At the r2SCAN level, tetragonal ScPd5In4 intermetallic (space group P4/mmm) shows a volume per atom of 18 Å³ per atom. According to HSE06, KSrRhCl6 (space group P-31c) has a theoretical min. direct gap of 3.67 eV and a theoretical SOC-corrected band gap of 3.63 eV. According to r2SCAN, monoclinic Na3Sr2SbO6 (space group C2/m) has a stiffness matrix element C44 of 22.6 GPa, a stiffness matrix element C55 of 33.4 GPa, a stiffness matrix element C66 of 48.1 GPa, a stiffness matrix element C15 of 5.4 GPa, a stiffness matrix element C25 of -14.5 GPa and a stiffness matrix element C35 of -10.6 GPa. According to r2SCAN, monoclinic Zr5Ta intermetallic (space group Cm) has a plasma frequency ω_p of 3.58 eV, a square root of the mean-square Fermi velocity of 3.39 ×10⁵ m/s, a ρ_0λ product of 13.9 ×10⁻¹⁶ Ω m², a ħω_p,min of 3.16 eV, a highest plasma frequency ω_p in any direction of 4.14 eV and a product of resistivity and electron mean free path along the most favourable axis of 10.6 ×10⁻¹⁶ Ω m². At the r2SCAN level, tetragonal Ba2Pd3GaSn4 intermetallic (space group P-4m2) shows an unscreened intraband plasma energy of 4.36 eV, a smallest principal Drude plasma energy ħω_p of 2.65 eV, a lowest plasmon energy ħω_pl of 11.62 eV, a negative of the ratio of the real to the imaginary part of the permittivity at 633 nm of 0.81, a solar absorptance of an opaque sample of 38 % and a luminous transmittance of a 10 nm thick film of 40 %. According to r2SCAN+rVV10, orthorhombic K3NaS2 (potassium sodium sulfide) (space group Ibam) has a number of electrons in occupied 3p states per K atom of 6.0, a mean energy of the filled potassium 3p states measured from the valence band edge of -13.23 eV, a number of electrons in occupied 3p states per S atom of 5.4 and a mean energy of the filled sulfur 3p states measured from the valence band edge of -0.41 eV. At the r2SCAN+rVV10 level, La2InBi4 (space group P-4m2) shows an absorptive part ε_2 of the interband dielectric function averaged from 800 to 2500 nm of 17. At the r2SCAN shifted to the HSE06 gap level, monoclinic Ba4PtRe2O12 (barium platinum rhenium oxide) (space group C2/m) shows a long-wavelength refractive index of 2.42, a high-frequency dielectric constant ε_∞ of 5.84, a n(589 nm) of 2.81, a long-wavelength birefringence of 0.183, a Δn at 589 nm of 0.575 and an E_onset (direct absorption, α = 1/μm) of 2.17 eV. According to r2SCAN+U, Mn3(PO4)2 (space group P21/c) has a stiffness matrix element C46 of 6.2 GPa. At the r2SCAN level, orthorhombic ScGaS3 (scandium gallium sulfide) (space group Pnma) shows a shear modulus μ of 20.9 GPa, a Young's modulus (Y) of 52.9 GPa, a Poisson ratio of 0.26, a mass per unit volume of 3.03 g/cm3, a B of 36.1 GPa and a universal anisotropy index (5G_V/G_R + K_V/K_R − 6) of 1.4. According to r2SCAN+rVV10, monoclinic Ca2LaScSe4 (calcium lanthanum scandium selenide) (space group P2/m) has a R at λ = 450 nm of 11 %, a R at λ = 550 nm of 11 %, a R at λ = 633 nm of 12 % and a R at λ = 650 nm of 12 %. According to r2SCAN, V3Sn (space group Cmcm) has a mean V Bader volume of 12.8 Å³ and a mean Sn Bader volume of 23.4 Å³.